[r²SCAN on HSE06 geometries] α-Al2O3, Zr at the Al position paired with Hf at the Al position, charge +1, spin 1/2, about C3 symmetry, nucleus: Al with 6 O at 1.83 to 2.01 Å, 3.49 Å from the atom with the most spin, mean of 3 alike: aluminum-27 nuclear quadrupole coupling eQV_zz/h = -3.82 MHz, net unpaired spin inside the atomic Voronoi polyhedron = 0.001 electrons
[r²SCAN+rVV10 with HSE06 band edges] ordered Mg0.5Zn0.5Se (P-4m2), interstitial As atom, an ordered alloy, with the pure elements as reservoirs (remark: a lower state may be missing; not checked against measurements): formation energy (E_F = E_g/2) = 2.79 eV, most stable charge state with the Fermi level at midgap = 1 e
[binary-encounter-Bethe (BEB) theory on Hartree-Fock orbitals with an ωB97M-V threshold] gaseous As(NMe2)2, name: bis(dimethylamido)arsenic (remark: this method missed its lab check): σ_max (total electron-impact ionization) = 19.3 Å²
[r2SCAN meta-GGA] amorphous 3:1:1 indium-gallium-zinc oxide, metal with a share of the trapped electrons at interstitial H (charge -1; with two electrons trapped on metals) (remark: such values missed their lab check; a learned potential made the glass; most sites may ionize in a larger cell; some sites aren't minima in HSE06; some sites include a lasting rearrangement of the glass; most sites are probably less stable than at charge +1): zinc-67 quadrupolar coupling magnitude C_Q averaged across 8 sites where the atom is zinc = 20.4 MHz, unsigned ⁶⁷Zn QCC (C_Q), min. over 8 Zn sites = 10.5 MHz, highest absolute value of C_Q(⁶⁷Zn) across 8 Zn-occupied sites = 32.9 MHz, standard deviation (1σ) of the magnitude of the ⁶⁷Zn quadrupolar coupling constant C_Q over 8 Zn sites = 7.8 MHz
[r2SCAN meta-GGA] indium gallium oxide (amorphous, 2 In per 1 Ga), O atom (bonded to 4 In and 1 Ga; 2.94 Å from the defect) at interstitial H (charge -1; as H on metal; nearest metals Ga at 1.6 Å, In at 2.1 Å, In at 2.6 Å, In at 3.2 Å and In at 3.5 Å) (remark: such values missed their lab check; a learned potential made the glass; usually not the lowest form at this charge; the sign means little, as η is near 1): oxygen-17 quadrupolar coupling C_Q = 2.55 MHz, asymmetry parameter of the nuclear quadrupole interaction = 0.99
[r²SCAN+rVV10] CoCp(CO)2 adsorbed on hydroxylated wurtzite ZnO(0001), with 5.6 bridging OH per nm², coverage 0.92 per nm², intact (remark: not checked against measurements; the slab has an unscreened polarization field; a bond of the surface opens): adsorbate binding energy E_b (more negative = stronger binding) = -1.89 eV
[HSE06 hybrid DFT] polar orthorhombic (Pca21) HfO2 with S on 1.56% of the anion sites, stress-free, Hf32O63S cell, single domain, axis 1 the long one and 3 along the polarization as counted from fluorite (remark: not checked against measurements): elastic stiffness constant C11 = 375 GPa, elastic stiffness constant C22 = 408 GPa, elastic stiffness constant C33 = 395 GPa, elastic stiffness constant C23 = 129 GPa, elastic stiffness constant C13 = 103 GPa, elastic stiffness constant C12 = 144 GPa
[r2SCAN meta-GGA] TaN (P-62m), Be diffusion by exchange with a vacancy, on Ta's site, paired with a vacancy of Ta, rich limits set by the pure elements or spontaneous vacancies, ignoring other compounds (remark: this method missed its lab check; may not be converged with the cell's size; diffusion in real samples may be far faster): Q with thermal equilibrium vacancies (Ta-rich limit) = 7.09 eV, Q with thermal equilibrium vacancies (N-rich limit) = 4.39 eV
[ωB97X-D3(BJ)] the gas-phase ligand exchange HfH3F + AlH3 → HfH4 + AlH2F: length of the new hafnium–hydrogen bond in the first reaction product = 1.85 angstrom, Hf–H Mayer bond order in the first product (new bond) = 0.96, Hf Hirshfeld charge (first product) = 0.76 e, new Al–F bond length in the second product = 1.66 angstrom, Mayer bond order of the second product's new aluminum–fluorine bond = 1.08, Hirshfeld charge of the aluminum atom in the second product = 0.61 e
[GGA-PBEsol] α-cristobalite SiO2(101) surface with 4.9 single silanol groups per nm², band of the Zr-O stretch of OH bonded to Zr (the lower in wavenumber of 2 such; 2 modes per cell) at the reacting site before the step Zr-O-H* + Hf(NMe2)4 → Zr-O-Hf(NMe2)3* + HNMe2 (earlier: ZrCl4 binds at O-H and loses Cl as HCl, then H2O replaces the grafted group's Cl with OH, releasing HCl (three times)), 1.6 nm² cell (remark: not checked against measurements; less sure, as it couples to atoms that were held): per-cell infrared absorption intensity for light polarized normal to the surface = 5.0 km/mol
[RPBE//rev-vdW-DF2] TiF4 adsorbate on gamma-TiAl(110) (Al termination) precovered with F at 17.5 nm⁻², 1.37 nm² cell (remark: the same calculation in rev-vdW-DF2 missed its lab check on clean surfaces; the surface itself rearranges; the layer rearranges into a lower form than its reference; an adsorbed state may be short-lived; the layer has a lower arrangement that the search missed; the search may have missed a lower arrangement of the layer; may include a further rebuilding of the surface; it binds differently on the clean surface): change in adsorption energy relative to the clean surface (positive = weaker binding) = 1.65 eV
[LAK on r²SCAN geometries] F-43m 3C-SiC with 1.56% S occupancy of the Si site (7.6×10²⁰ cm⁻³), periodic array of neutral dopants, at the undoped r2SCAN lattice, site symmetry -43m, no spin-orbit coupling (remark: the same calculation in HSE06 missed its lab check; another form is close in energy, and other methods may prefer it): theoretical E_g(charged) − E_g(neutral) for the undoped host with as many extra electrons in jellium = -0.051 eV, conductivity effective mass of the undoped host with an equal electron concentration in jellium = 0.377 m_0, unscreened plasma energy ħω_p of the undoped host at the same electron density in jellium = 2.35 eV
[ωB97M-V//ωB97X-D3(BJ)] the gas-phase dissociative electron attachment e⁻ + Pd(OH)(dmap) → Pd(OH)⁻ + dmap, dmap: 1-dimethylamino-2-propoxo (remark: not checked against measurements): thermodynamic threshold energy at 0 K = 1.78 eV
[r²SCAN ΔSCF on r²SCAN+rVV10 geometries] Ge(100)-(2×1), with one H on each dimer atom, F atom (in ClFH; bonded to Cl) of reacted ClF3 (split into ClF (on H) and 2 × F (on Ge)), coverage 0.78 per nm² (remark: not checked against measurements; other products may be lower): ΔE_IS(F 1s) relative to F bonded to Cl in gaseous ClF3, averaged over 3 such F atoms = -3.05 eV
[binary-encounter-Bethe (BEB) theory on G0W0 levels//ωB97X-D3(BJ)] gaseous Mg(EtCp)F, name: (ethylcyclopentadienyl)fluoromagnesium (remark: not checked against measurements): electron-impact ionisation rate coefficient for Maxwellian electrons at kT = 2 eV = 6e-16 m³/s, electron-impact ionisation rate coefficient for Maxwellian electrons at kT = 3 eV = 4.4e-15 m³/s, electron-impact ionisation rate coefficient for Maxwellian electrons at kT = 5 eV = 2.8e-14 m³/s, electron-impact ionisation rate coefficient for Maxwellian electrons at kT = 10 eV = 1.4e-13 m³/s
[rev-vdW-DF2//r²SCAN+rVV10] hydroxylated monoclinic ZrO2(001), with 7.5 bridging OH per nm², after replacing 0.9 OH per nm² by Cl, 1.07 nm² cell: change in vacuum level on surface modification, aligned to the potential in the slab interior = 0.32 eV